Simulation summary

Mg-Au-Ag compound Mg<sub>3</sub>Au<sub>2</sub>Ag<sub>2</sub> (R-3m, no. 166), (0001) facet, film 20.1 angstroms in thickness by r²SCAN+SOC (remark: doubtful) => work function 3.8 eV
ordered Zr<sub>0.8</sub>Ti<sub>0.2</sub>In (P4/mmm, no. 123), (110) facet, film 4.4 angstroms in thickness by r²SCAN+SOC => work function 4.0 eV